compound & space group & case & functional & remark & result \\
\hline
NbFe2Al & Fm-3m & on the lattice of VFe2Al & GGA-PBE & - & shear modulus (Hill average) 167.5 GPa; Young's modulus (Hill average) 429.3 GPa; elastic constant C11 548.1 GPa; elastic constant C12 217.3 GPa; elastic constant C44 168.9 GPa; largest spin moment on one atom 0.000 μB \\
trigonal ordered Hf₀.₅Zr₀.₅S₀.₇₅Se₁.₂₅ & P3m1, no. 156 & ε_biax = +1% in the (0001) plane & r²SCAN & - & mean electron mass 0.51 electron masses \\
trigonal sodium bismuth telluride (NaBiTe₂) & P3m1, no. 156 & cell parameters taken from CuBiTe₂ & MS2 & - & computed band gap 0.17 eV \\
CPH₆F & - & two-dimensional (2D) nanosheet & GGA-PBEsol & doubtful & ionization potential 6.77 eV \\